Computed values

crystal & symmetry & functional & theoretical band gap [eV] & expt. \\
\hline
Rb$_{2}$TiO$_{3}$ (rubidium titanium oxide) & Cmce & DFT-HSE06 & 5.54 & - \\
LiGaTeS & I2$_{1}$2$_{1}$2$_{1}$ & DFT-HSE06 & 3.01 & - \\
Mg2TeSe & P-4m2 & DFT-HSE06 & 2.84 & - \\
CsH$_{2}$PO$_{3}$ & P2$_{1}$/c & DFT-HSE06 & 7.90 & - \\
Ag$_{2}$TeS$_{3}$ & Cc & an optimally tuned hybrid with spin-orbit coupling & 2.01 & - \\
α-Al$_{2}$O$_{3}$ & - & PBE0 & 8.91 & band gap = 8.8 eV (α, direct) \\
Sr2AlSbO6 & I4/m & DFT-HSE06 & 4.29 & - \\
NaNb$_{3}$O$_{8}$ (sodium niobium oxide) & P2$_{1}$/c & DD-r²SCANH with spin-orbit coupling & 5.28 & - \\
SbB$_{3}$O$_{6}$ & C2 & DFT-HSE06 & 5.32 & - \\
Ti$_{3}$N$_{2}$ (titanium nitride) & Immm & DFT-r2SCAN & 0.00 & - \\
Zr$_{2}$Ni$_{2}$In intermetallic & P4/mbm & DFT-r2SCAN & 0.00 & - \\
ternary skutterudite Rh2Ge3Se3 & R-3 & DFT-HSE06 & 0.97 & - \\